Computed values

Calculations on a wurtzite-phase Al₀.₆₇Sc₀.₃₃N (0001) layer between two grounded Si-terminated NiSi₂ (111) contacts (8 cation planes thick, ordered alloy with zigzag chains of the rarer cation, fluorite-type NiSi2 strained to fit the film, abrupt single-domain model, polarized from bottom to top, with one N vacancy in the outermost layer at the top interface, one per 83 Å², neutral cell, planes counted from the interface that the polarization points away from) with r2SCAN+rVV10 (remark: not checked against measurements) yield an out-of-plane component of the cation–anion relative polar displacement for cation layer 1 of 0.46 Å, an out-of-plane component of the cation–anion relative polar displacement for cation layer 2 of 0.51 Å, an out-of-plane component of the cation–anion relative polar displacement for cation layer 3 of 0.49 Å, an out-of-plane component of the cation–anion relative polar displacement for cation layer 4 of 0.50 Å, an out-of-plane component of the cation–anion relative polar displacement for cation layer 5 of 0.50 Å and an out-of-plane component of the cation–anion relative polar displacement for cation layer 6 of 0.49 Å.
With transition-state theory with Eckart tunneling on PW6B95-D3(BJ)//ωB97X-D3(BJ), we obtain for the gas-phase oxidative addition Cu(hfac) + SiH2Cl2 → Cu(SiH2Cl)(hfac)Cl (hfac: hexafluoroacetylacetonate) (remark: the same calculation in ωB97M-V missed its lab check on rates; needs a change of spin, so may be far slower; may be far slower at low pressure; a path in another spin may be far faster) a log10 k_HPL (triplet pathway, T = 100 °C, k in cm³/molecule/s) of -38.4, a log10 k_HPL (triplet pathway, T = 200 °C, k in cm³/molecule/s) of -33.3, a log10 k_HPL (triplet pathway, T = 300 °C, k in cm³/molecule/s) of -29.9 and a log10 k_HPL (triplet pathway, T = 400 °C, k in cm³/molecule/s) of -27.6.
Calculations on P migration by the interstitial mechanism in Ni2Al3 (P-3m1) (at rest P takes a site of Al and pushes that atom out) with PBEsol on rescaled r2SCAN geometries (remark: not checked against measurements) yield an Em in the (001) plane (w/o ZPE) of 0.86 eV and an Em in the (001) plane (incl. r2SCAN ZPE) of 0.84 eV.
Calculations on Al(CH₃)₂Cl(ads) → Al(CH₃)Cl(ads) + CH₃(ads) on Al-terminated CuAl₂(001) (θ phase) precovered with 2.2×10¹⁴ dmap per cm² (1.83 nm² cell, dmap: 1-dimethylamino-2-propoxide) with harmonic transition-state theory on r2SCAN+rVV10//rev-vdW-DF2 (remark: the same calculation in rev-vdW-DF2 missed its lab check on clean surfaces' barriers; the surface itself rearranges; the layer rearranges into a higher form than its reference, and a lower one may exist; getting through the layer probably has a higher barrier; may be too fast, as any rise to the separated fragments isn't counted) yield a log10(kf/s⁻¹) at 200 °C of 2.2, a log10(kf/s⁻¹) at 300 °C of 4.1, a log10(kf/s⁻¹) at 400 °C of 5.4 and a log₁₀ of the reaction probability per gas-surface collision at 300 °C, without blocking by the layer of -1.5.
With r2SCAN ΔSCF on r2SCAN+rVV10 geometries, we obtain for a Sn atom (in C6H18N3Sn; bonded to 3 N, and to 2 N of the surface) of the adsorbed product of the step N-H* + Sn(NMe2)4 → N-Sn(NMe2)3* + HNMe2 on AlN(101̄0) with one NH₂ adsorbed at each top-layer Al site and one H at each top-layer N site (coverage 1.08 per nm²) (remark: its lab check passed, but had no case like this; its calibration, in a metal, may not carry over; the product may have lower forms) an EB(Sn 3d5/2) (adsorbate-free surface E_vac = 0, calibrated to one experimental line) of 489.79 eV.
Calculations on a free-standing (0001) film of 4 cation layers cut from hexagonal (P-3m1) La₂O₃ (indexed on a 3.9 × 3.9 × 6.1 Å cell, 2×2 cell, with 3 × (O replaced by 2 F) on each face per 53 Å² cell) with r2SCAN on r2SCAN+rVV10 geometries (remark: not checked against measurements; the film left that phase as it relaxed, and what it became depends on the search; the phase may yet survive in DFT) yield an area-normalized excess energy ΔE/2A (average of both faces, relative to the crystal and free HF and H₂O at 0 K) of -1.916 J/m^2, an energy relative to the bulk hexagonal (P-3m1) phase and free HF and H2O at 0 K of -798.7 meV per cation, a substitution energy per O replaced with 2 F, relative to the clean slab, with HF as reactant and H₂O as by-product (negative if exothermic) of -3.010 eV and an abs(E_vac(top face) − E_vac(bottom face)) of 0.00 eV.
With HSE06//r2SCAN+rVV10, we obtain for the removal of one surface atom as SiF4(g) on Si(111) terminated with 1 ML F (one per top Si atom) and carrying an extra 5.2 F/nm² (1.15 nm² cell) (remark: not checked against measurements; a rebuilt layer, which a real surface needn't reach; an upper bound) a minimum removal energy over the sites sampled, any ligands coming from the surface of 1.41 eV.
With r²SCAN, we obtain for Sr on Hf's site next to a vacancy of O in monoclinic HfO2 (P21/c) (charge 0, on the O site with 3 Hf at 2.04 to 2.14 Å, atom: Sr with 7 O at 2.27 to 3.09 Å, part of the defect) a net Bader charge on Sr in the ground state of 1.59 e.
With HSE06 on r2SCAN+rVV10 geometries, we obtain for a heterostructure of monolayer SnSe₂ on polar monolayer CuBiP₂Se₆ (√3×√3 on 1×1 cells, rotated by 30°, the polar layer strained to fit, the polar layer's dipole towards SnSe2, which lies on its side with the Cu) (remark: not checked against measurements) a valence band maximum relative to the vacuum above (at 0.50 of the way from Γ to M in the supercell's folded zone) of -6.151 eV, a VBM weight on layer 1 from the bottom of 96 %, a VBM weight on layer 2 from the bottom of 4 %, a conduction band minimum relative to the vacuum above, at M in the supercell's folded zone of -5.044 eV, a proportion of the conduction-band-edge state localised in layer 1 from the bottom of 4 % and a proportion of the conduction-band-edge state localised in layer 2 from the bottom of 96 %.
Calculations on a shorted capacitor of polar (Pca21) ZrO2 (001) between Mo(110) electrodes (8 cation planes thick, bcc Mo strained to fit the film, abrupt single-domain model, polarization counted from cubic fluorite, with 1/2 O removed and 1/2 N added for each outermost cation at its top interface, polarized away from the top interface) with RPBE on r2SCAN+rVV10 geometries (remark: not checked against measurements) yield an out-of-plane electric field E_film (negative if opposed to the polarization P) of 0.5 MV/cm.
With PBEsol, we obtain for Fe diffusion in bulk Cu (remark: the same calculation in r2SCAN missed its lab check) an activation energy for diffusion (including any defect formation energy) of 2.17 eV.
Calculations on the reactant complex of the gas-phase abstraction Hf(N(CH3)2)3Cp + CH3 → Hf(CH3NCH2)(N(CH3)2)2Cp + CH4 (doublet) with ωB97X-D3(BJ) yield a molar entropy at 298 K and 1 bar referenced to the isolated reactants of -113.7 J/(mol K), a sum of Hirshfeld charges on the atoms of the first reactant of -0.02 e and a net spin population on the first reactant fragment of 0.04.
With r2SCAN+rVV10, we obtain for orthorhombic (oIII, Pca2_1) ZrO₂ with 3.12% of its oxygen sites left vacant without charge compensation ((001) film at +2% biaxial strain, Zr32O62 cell, lowest unconstrained path found for polarization reversal in 32 formula units) (remark: not checked against measurements; the path passes a structure below both polar states; a path that begins at a vacancy wasn't tried) a polarisation switching barrier of 19.2 meV per formula unit.
Calculations on the reaction Al(CH3CH(CH2)CH3)(EtCp)* → Al(CH3CH(CH2)CH3)* + (EtCp)* on Al-terminated NiAl(100) with harmonic transition-state theory on rev-vdW-DF2 (remark: this method missed its lab check on barriers; no saddle, as the path falls straight to the products) yield a log10 of the reverse rate constant in s⁻¹ at 300 °C, per site at unit coverages of 1.2.
Calculations on Ga on Si's site next to interstitial H in 4H-SiC (P63mc) (on the quasi-cubic site of Si, net spin 1 μB at charge -1 and 0 μB at charge -2) with r²SCAN (remark: one charge is never the lowest (negative U); the pair isn't bound at some charges; from an extrapolated curve; such barriers missed their lab check, and real ones can be far lower) yield a classical hole capture barrier at charge -2 from the configuration coordinate diagram of 0.28 eV.
Calculations on C on O's site next to Ti on Hf's site in HfZrO4 (Pc) (polar orthorhombic phase, Hf and Zr in alternate (001) planes, charge -1, spin 1/2, on the O site with 2 Hf and 1 Zr at a mean 2.11 Å, about C1 symmetry) with DD-PBE0 on HSE06 geometries (remark: this charge is never the stable one) yield a net spin magnetization summed over all C sites of 0.67 electrons, a net spin magnetization summed over all Hf sites of 0.01 electrons, a net spin magnetization summed over all O sites of 0.21 electrons, a net spin magnetization summed over all Ti sites of 0.10 electrons and a net spin magnetization summed over all Zr sites of 0.02 electrons.
Calculations on an In atom (bonded to 5 O; 3.60 Å from the defect) at two interstitial H from a split H2 (charge 0; as one H on metal and a hydroxyl; the metals nearest to either H are In at 1.8 Å, Ga at 2.3 Å, In at 2.7 Å, In at 2.7 Å and In at 2.8 Å) in In-Ga-O in the amorphous phase (In:Ga at. ratio 1:1) with r²SCAN (remark: such values missed their lab check, which had only other elements; a learned potential made the glass) yield a ¹¹⁵In NQCC (C_Q) of -424 MHz and an electric-field-gradient (EFG) asymmetry η of 0.60.
With PBEsol on HSE06 geometries, we obtain for a nearest-neighbor Si_Ga–Hᵢ pair in zinc-blende gallium phosphide (charge +1, spin 1/2, about C3v symmetry, nucleus: Si with 1 H at 1.63 Å and 3 P at 2.24 Å, part of the defect, 3.25 Å from the atom with the most spin) (remark: this charge is never the stable one; the isotropic part lacks core polarization) an isotropic HFCC of ²⁹Si of -256 MHz and an anisotropic ²⁹Si hyperfine constant b (A∥ = a + 2b) of -37.3 MHz.
Calculations on a 5-layer stack of BN in Ab Bc Ab Bc Ca stacking (sites lettered from the bottom, anions in capitals) with optB86b-vdW (remark: not checked against measurements; this method probably binds layers somewhat too strongly) yield a binding energy per pair of adjacent layers of 25.54 meV/Å².
Calculations on a suspended (101)-oriented film, 1.13 nm in thickness, of ditungsten nitride (I4₁/amd, No. 141) (18 atomic layers, both faces W-terminated and cut 0.94 Å above the next N/W layer) with PBEsol on rescaled r2SCAN geometries (remark: not checked against measurements) yield an E − E_bulk per atom at 0 K of 0.445 eV atom⁻¹ and an excess energy per unit nominal surface area at 0 K of 3.36 J/m^2.
With r2SCAN ΔSCF on r2SCAN+rVV10 geometries, we obtain for a Ni atom (bonded to 4 C, and to 3 Ru of the surface) of intact adsorbed NiCp2 on bare (0001)-oriented ruthenium surface (coverage 0.99 per nm²) (remark: not checked against measurements; partly dissociated, with a bond stretched by over 18%; less sure for a transition metal in a compound) a XPS chemical shift of Ni 2p3/2 vs. Ni bonded to 4 C in Ni(CO)₄(g) (adsorbate-free surface work function added) of -4.23 eV, a Ni 2p3/2 binding-energy shift excluding final-state relaxation, with the pre-adsorption surface work function added (reference: Ni bonded to 4 C in gas-phase Ni(CO)₄) of -1.47 eV and a final-state (FS) term of the Ni 2p3/2 CLS (ref. Ni bound to 4 C in Ni(CO)₄ gas, adsorbate-free surface WF added) of -2.76 eV.
Calculations on the Σ5 (210)[001] symmetric tilt grain boundary in L12 Al3Sc (pulled along its normal at 0 K with the lateral lattice held, 56-site bicrystal 4.1 Å across at its narrowest with boundaries 13 Å apart, 450 eV cutoff, strain counted from the clean bicrystal's length) with r²SCAN (remark: not fully relaxed) yield a distance from the center of the largest void to the nearest nucleus at 18% strain of 2.9 Å and a maximum relative lateral slip of neighbor atoms at 18% strain of 0.3 Å.
With HSE06, we obtain for the V_N + 2H defect close to the Al₂O₃/GaN(0001) interface (0.9 Å into the GaN from interface 2, the N face, (000-1), of GaN against Al2O3) (remark: one site in one model; not checked against measurements) an Eb relative to 2 free H atoms (positive if bound), at fixed charge q = +2 of 5.42 eV, an Eb relative to 2 free H atoms (positive if bound), at fixed charge q = +1 of 3.64 eV, an Eb relative to 2 free H atoms (positive if bound), at fixed charge q = 0 of 3.96 eV, an Eb relative to 2 free H atoms (positive if bound), at fixed charge q = -1 of 4.76 eV, an Eb(2 H), free-atom reference, positive if bound, EF = E_VBM + Eg/2 of GaN of 5.08 eV and a binding energy relative to 2 atomic H (positive if bound), EF = E_VBM + Eg of GaN of 3.64 eV.
With r²SCAN, we obtain for single layer PbSnTe₂ of SnS type (upper: Sn and Te, lower: Pb and Te) (in a form that is relaxed from a start with the two planes slid opposite ways, and the metals close together between the chalcogens, on the polar form's lattice) (remark: not checked against measurements) a ΔE vs. the polar structure of 315.03 meV per 4-atom cell.
With r2SCAN+rVV10, we obtain for the etch step Cl(g) → Cl (on the site's own Si), with the surface's Ge-Si parted (the first reaction of Cl• near the Si-Si back bond of (*Ge)(*Si)SiCl2; once the site has reacted with 1 Cl2) on Si₀.₅Ge₀.₅(100)-(2×1) with its dimer atoms each bearing one Cl (1.22 nm² cell) (remark: not checked against measurements; includes the strain of a crowded layer; one random arrangement of the alloy; without the halogen atom's spin-orbit coupling) a pre-reaction adsorption energy, negative for a bound state of -0.36 eV and a reaction energy from the separated reactants to the product of -2.43 eV.
With LC-ωPBE, we obtain for a near-interface Ga dangling bond backed by three N, SiO₂ on the polar faces of Al₀.₂₅Ga₀.₇₅N (0.6 Å into the Al0.25Ga0.75N from interface 1, the metal face, (0001), of Al0.25Ga0.75N against SiO2, total charge 0, reaction: among the atoms of Ga• + H2O, a step that breaks Ga-O and O-H and forms Al-O, Ga-H, Ga-O and Ga-O) (remark: one path at one site in one model; a more direct path may be much lower; an end point may not be fully relaxed; may include a change elsewhere in the stack; more than one step, with one saddle converged; no saddle lies above both ends; not checked against measurements) an apparent activation energy relative to the separated neutral dangling bond and gas-phase H₂O of 0.46 eV.
Calculations on the decomposition of surface-bound CH₃OH to surface-bound CH₃O and H on Rh(111) with 3.0 coadsorbed PF₃ per nm² (1.01 nm² cell) with optB88-vdW//rev-vdW-DF2 (remark: not checked against measurements) yield a ΔE of reaction with adsorbates at infinite separation of -0.05 eV.
With HSE06 on r2SCAN geometries, we obtain for a Zn atom (bonded to 4 O at 1.94 to 2.05 Å) in amorphous In-Ga-Zn oxide (In:Ga:Zn = 2:1:3) (defect-free, quenched sample 6) (remark: such values missed their lab check; a learned potential made the glass) a zinc-67 quadrupolar coupling C_Q of 23.8 MHz.
With rev-vdW-DF2, we obtain for the band of the Si-O stretch of OH bonded to Si (mixed with the Si-O stretch of O bonded to Hf and Si; one mode per cell) at the reacting site before the step (O)2Hf(NEtMe)2* + H2O → (O)2Hf(NEtMe)(OH)* + HNEtMe (earlier: Hf(NEtMe)4 binds at O-H and loses NEtMe as HNEtMe, then the grafted group loses NEtMe as HNEtMe to another O-H) on amorphous SiO₂ with 4.1 OH/nm² (1.5 nm² cell) (remark: one small patch, and a learned potential made the glass) a ⟨d⟩ of the stretching bonds of 1.615 Å.
Calculations on a Ga atom (bonded to 4 O; 3.27 Å from the defect) at an O vacancy (charge +2; the missing O was bonded to 2 In and 2 Ga; nearest metals Ga at 2.1 Å, In at 2.3 Å, Ga at 2.4 Å, In at 2.7 Å and Ga at 3.3 Å) in a-InGaZnO (In:Ga:Zn = 2:3:1) with r²SCAN (remark: not checked against measurements; a learned potential made the glass; without the cell's charged background, about 0.2 eV higher per unit of positive charge; with the core hole its sign may differ) yield a ΔEB(Ga 1s, initial state) with respect to the pristine-film Ga average of 0.12 eV and an initial-state ΔBE(Ga 1s) vs. the same atom without the defect of 0.33 eV.
With r²SCAN, we obtain for a (001)-oriented titanium trialuminide surface (I4/mmm, No. 139) (D022 structure, 17.1 Å slab, relaxed in the 1×1 cell, cut between atomic planes 2.14 Å apart, with Al outermost on one side and Ti and Al on the other, on the side cut with Al outermost, for the Al atom 2.10 Å below the outermost atom) (remark: r2SCAN probably overstates the clean faces' magnetism) an on-site magnetic moment m of 0.00 μB.
With r²SCAN, we obtain for diffusion of the pair of substitutional Ni and a vacancy on Al sites in bulk CsCl-type IrAl (remark: not checked against measurements) a migration barrier Em of 2.80 eV.